Simulation summary

Q: What does a hydrogen-like model (on r²SCAN's band mass) give for a Li interstitial defect in ZrSnO4 (Cmmm) (remark: a hydrogen-like estimate)?
A: The donor CTL below the CB minimum is 0.02 eV and the depth ΔE of the deepest defect level from the closer of Ec and Ev is 0.02 eV.

Q: What does r²SCAN, against HSE06's band edges give for interstitial Br in Y2HfO5 (Cmcm)?
A: The donor CTL below the CB minimum is 3.97 eV, the acceptor level above the VBM is 1.81 eV and the depth ΔE of the deepest defect level from the closer of Ec and Ev is 1.81 eV.

Task: estimate the r²SCAN+rVV10, against HSE06's band edges result for a Na interstitial defect in Ca2Bi10O17 (P1).
Answer: donor CTL below the CB minimum 0.75 eV, acceptor level above the VBM 2.73 eV and depth ΔE of the deepest defect level from the closer of Ec and Ev 0.75 eV

Q: What does a hydrogen-like model (on r²SCAN's band mass) give for a Na interstitial defect in tausonite (strontium titanium oxide) (remark: a hydrogen-like estimate)?
A: The donor CTL below the CB minimum is 0.00 eV and the depth ΔE of the deepest defect level from the closer of Ec and Ev is 0.00 eV.

Task: estimate the r²SCAN, against HSE06's band edges result for Pd incorporated on the Al sublattice in ZnAlAsSe (R3m).
Answer: donor CTL below the CB minimum 1.81 eV, acceptor level above the VBM 1.20 eV and depth ΔE of the deepest defect level from the closer of Ec and Ev 1.20 eV

Q: What does r²SCAN, against HSE06's band edges give for Cr incorporated on the Si sublattice in delta′-strontium metasilicate?
A: The donor CTL below the CB minimum is 4.39 eV, the acceptor level above the VBM is 4.17 eV and the depth ΔE of the deepest defect level from the closer of Ec and Ev is 2.34 eV.

Task: estimate the a hydrogen-like model (on r²SCAN+rVV10's band mass) result for Cl on Se's site in HfSe2 (P-3m1) (remark: a hydrogen-like estimate).
Answer: donor CTL below the CB minimum 0.01 eV and depth ΔE of the deepest defect level from the closer of Ec and Ev 0.01 eV

Q: What does r²SCAN+rVV10, against HSE06's band edges give for a Mg interstitial defect in In7Te10 (R32)?
A: The donor CTL below the CB minimum is 1.01 eV and the depth ΔE of the deepest defect level from the closer of Ec and Ev is 0.71 eV.

Task: estimate the r²SCAN, against HSE06's band edges result for a H interstitial defect in trimagnesium diantimonide (P-3m1).
Answer: donor CTL below the CB minimum 0.36 eV, depth ΔE of the deepest defect level from the closer of Ec and Ev 0.25 eV, acceptor level above the VBM 0.25 eV and H⁺ interstitial formation energy at the valence band edge 1.59 eV

Task: estimate the r²SCAN, against HSE06's band edges result for a C interstitial defect in InAlN2 (Pna2_1).
Answer: donor CTL below the CB minimum 0.04 eV and depth ΔE of the deepest defect level from the closer of Ec and Ev 1.28 eV

Q: What does r²SCAN, against HSE06's band edges give for Rh incorporated on the Sn sublattice in dicalcium stannate (Pbam)?
A: The donor CTL below the CB minimum is 2.65 eV, the acceptor level above the VBM is 2.84 eV and the depth ΔE of the deepest defect level from the closer of Ec and Ev is 1.85 eV.

Q: What does a hydrogen-like model (on r²SCAN's band mass) give for an Ag interstitial defect in ZnBeSi2N4 (I-4) (remark: a hydrogen-like estimate)?
A: The donor CTL below the CB minimum is 0.07 eV.

Task: estimate the r²SCAN, against HSE06's band edges result for Al on Ti's site in Sr2Ti3O8 (C2/m).
Answer: donor CTL below the CB minimum 3.32 eV, depth ΔE of the deepest defect level from the closer of Ec and Ev 1.17 eV and acceptor level above the VBM 1.17 eV

Q: What does r²SCAN, against HSE06's band edges give for a C interstitial defect in Hf3ZrO8 (P-1)?
A: The donor CTL below the CB minimum is 2.10 eV and the depth ΔE of the deepest defect level from the closer of Ec and Ev is 2.18 eV.

Q: What does r²SCAN, against HSE06's band edges give for a Cl interstitial defect in InGa3O6 (P-1)?
A: The donor CTL below the CB minimum is 1.28 eV, the acceptor level above the VBM is 2.48 eV and the depth ΔE of the deepest defect level from the closer of Ec and Ev is 1.28 eV.

Task: estimate the r²SCAN, against HSE06's band edges result for Bi on Se's site in wurtzite ZnSe (P63mc).
Answer: donor CTL below the CB minimum 1.83 eV, acceptor level above the VBM 1.24 eV and depth ΔE of the deepest defect level from the closer of Ec and Ev 1.22 eV

Task: estimate the r²SCAN, against HSE06's band edges result for B incorporated on the Ge sublattice in Cd2Ge2AsP3 (C2).
Answer: donor CTL below the CB minimum 1.27 eV, depth ΔE of the deepest defect level from the closer of Ec and Ev 0.08 eV and ionisation energy of the B acceptor (EA − E_VBM) 0.08 eV

Q: What does a hydrogen-like model (on r²SCAN+rVV10's band mass) give for Mg on Ag's site in Ag2In2Se3S (C2) (remark: a hydrogen-like estimate)?
A: The donor CTL below the CB minimum is 0.01 eV and the depth ΔE of the deepest defect level from the closer of Ec and Ev is 0.01 eV.

Q: What does r²SCAN, against HSE06's band edges give for a Zn interstitial defect in kyanite (Al2SiO5) (P-1)?
A: The donor CTL below the CB minimum is 1.64 eV, the acceptor level above the VBM is 6.79 eV and the depth ΔE of the deepest defect level from the closer of Ec and Ev is 1.64 eV.

Q: What does a hydrogen-like model (on r²SCAN's band mass) give for interstitial Al in SnTaO3 (C2) (remark: a hydrogen-like estimate)?
A: The donor CTL below the CB minimum is 0.00 eV and the depth ΔE of the deepest defect level from the closer of Ec and Ev is 0.01 eV.

Q: What does r²SCAN, against HSE06's band edges give for a Fe interstitial defect in Sc3Ga5O12 (Ia-3d)?
A: The donor CTL below the CB minimum is 1.27 eV and the depth ΔE of the deepest defect level from the closer of Ec and Ev is 2.17 eV.

Q: What does r²SCAN, against HSE06's band edges give for an O interstitial defect in stannic sulfide (Fd-3m)?
A: The donor CTL below the CB minimum is 1.32 eV and the depth ΔE of the deepest defect level from the closer of Ec and Ev is 0.76 eV.

Task: estimate the a hydrogen-like model (on r²SCAN+rVV10's band mass) result for a F interstitial defect in BiIn3S4 (Cc) (remark: a hydrogen-like estimate).
Answer: donor CTL below the CB minimum 0.01 eV and depth ΔE of the deepest defect level from the closer of Ec and Ev 0.01 eV

Q: What does r²SCAN, against HSE06's band edges give for an Ag interstitial defect in clinoenstatite (magnesium metasilicate)?
A: The donor CTL below the CB minimum is 1.54 eV, the acceptor level above the VBM is 5.18 eV and the depth ΔE of the deepest defect level from the closer of Ec and Ev is 1.54 eV.